Calculated properties

According to HSE06 hybrid DFT, the Sr-vacancy pair (Sr_Zr–V_O) in monoclinic ZrO2 (#14) (charge +1, spin 1/2, on the O site with 3 Zr at a mean 2.09 Å, about C1 symmetry, nucleus: O with 3 Zr at 2.04 to 2.11 Å, 2.7 Å from the atom with the most spin) (remark: this charge is never the stable one) has a principal component of A(¹⁷O) with the smallest absolute value of -0.48 MHz, an intermediate-magnitude principal value of the ¹⁷O hyperfine tensor of -0.52 MHz, a ¹⁷O principal hyperfine coupling constant (largest in magnitude) of -11.6 MHz and a core spin-polarisation contribution to A_iso(¹⁷O) of 2.84 MHz. At the HSE06 hybrid DFT level, the Ge-Li pair (Ge_Si–Li_i) in alpha-quartz SiO2 (#154) (charge 0, spin 1/2, about C1 symmetry, nucleus: O with 1 Si at 1.60 Å and 1 Ge at 1.78 Å, 1.78 Å from the atom with the most spin) (remark: this charge is never the stable one) shows a principal component of A(¹⁷O) with the smallest absolute value of -58.2 MHz, an intermediate-magnitude principal value of the ¹⁷O hyperfine tensor of -58.6 MHz, a ¹⁷O principal hyperfine coupling constant (largest in magnitude) of -92.5 MHz and a core spin-polarisation contribution to A_iso(¹⁷O) of 7.95 MHz. At the HSE06 hybrid DFT level, the Lu-S pair (Lu_Hf–S_O) in monoclinic HfO2 (charge 0, spin 1/2, on the O site with 3 Hf at a mean 2.08 Å, about C1 symmetry, nucleus: O with 3 Hf at 2.12 to 2.24 Å and 1 Lu at 2.29 Å, 2.89 Å from the atom with the most spin) (remark: this charge is never the stable one) shows a principal component of A(¹⁷O) with the smallest absolute value of -8.63 MHz, an intermediate-magnitude principal value of the ¹⁷O hyperfine tensor of -8.68 MHz, a ¹⁷O principal hyperfine coupling constant (largest in magnitude) of -27.5 MHz and a core spin-polarisation contribution to A_iso(¹⁷O) of 5.07 MHz. At the HSE06 hybrid DFT level, vanadium (V, which isn't a vacancy) on Al's site in α-Al2O3 (R-3c) (charge +1, spin 1/2, about C1 symmetry, nucleus: O with 3 Al at 1.87 to 2.00 Å and 1 V at 2.00 Å, 2.0 Å from the atom with the most spin) shows a principal component of A(¹⁷O) with the smallest absolute value of 2.19 MHz, an intermediate-magnitude principal value of the ¹⁷O hyperfine tensor of 3.68 MHz, a ¹⁷O principal hyperfine coupling constant (largest in magnitude) of -6.70 MHz and a core spin-polarisation contribution to A_iso(¹⁷O) of 0.77 MHz. According to HSE06 hybrid DFT, the La-La pair (La_Hf–La_Zr) in ordered Hf0.5Zr0.5O2 (#7) (polar orthorhombic phase, Hf and Zr in alternate (001) planes, charge -1, spin 1/2, about C1 symmetry, nucleus: O with 1 Hf at 1.99 Å, 1 Zr at 2.15 Å, 1 O at 2.26 Å and 1 La at 2.57 Å, 2.26 Å from the atom with the most spin) (remark: this charge is never the stable one; the defect's images may have set the spin's place) has a principal component of A(¹⁷O) with the smallest absolute value of 16.9 MHz, an intermediate-magnitude principal value of the ¹⁷O hyperfine tensor of 18.4 MHz, a ¹⁷O principal hyperfine coupling constant (largest in magnitude) of -178 MHz and a core spin-polarisation contribution to A_iso(¹⁷O) of 56.1 MHz.